- AgCuO [Cmme], at 2.5 GPa: DFT (PBEsol) lattice parameter a 5.979 angstrom, cell length b 8.014 angstrom, unit-cell parameter c 3.413 angstrom, ρ_calc 7.612 g/cc, mean NN distance 1.913 angstrom
- Sn2SSe3 [P3m1]: r2SCAN+D3(BJ) lattice parameter a 3.784 angstrom, unit-cell parameter c 24.61 angstrom, ρ_calc 5.510 g/cc, mean NN distance 2.670 angstrom
- HfZr2Ni3Al3 [Amm2], ε_biax = +3% in the (001) plane: DFT (PBE) lattice parameter a 3.613 angstrom, cell length b 12.24 angstrom, unit-cell parameter c 6.707 angstrom, ρ_calc 6.922 g/cc, mean NN distance 2.577 angstrom, shortest Hf–X distance (X in the first shell) 2.737 angstrom
- HfNbO4 [Pmmn]: DFT (PBE) lattice parameter a 3.574 angstrom, cell length b 3.592 angstrom, unit-cell parameter c 10.39 angstrom, ρ_calc 8.352 g/cc, mean NN distance 2.050 angstrom, shortest O–X distance (X in the first shell) 2.038 angstrom